Simulation summary

When a F interstitial paired with B on the C site (F_i–B_C) in 4H-carborundum (4H polytype, charge +2, Cs symmetry, atom: the defect's F, with 1 B and 2 Si as neighbours) is calculated with DFT-r2SCAN, the Einstein frequency along the stiffest axis (all other atoms fixed) is 652 cm^-1, the Einstein wavenumber along the intermediate principal axis (all other atoms fixed) is 319 cm^-1 and the lowest principal Einstein frequency of the atom with the rest of the lattice held fixed is 263 cm^-1.